DFT results

| Compound | Space group | Theory | Remark | Excess enthalpy over a mechanical mixture of P4mm HfTiNbGa and P4mm ZrTiNbGa [meV atom⁻¹] |
|---|---|---|---|---|
| HfZr2Ti3Nb3Ga3 | Cmm2 | LAK | doubtful: it includes the strain energy of another functional's geometry | 0.571 |
| Hf2ZrTi3Nb3Ga3 | Cmm2 | LAK | doubtful: it includes the strain energy of another functional's geometry | 0.534 |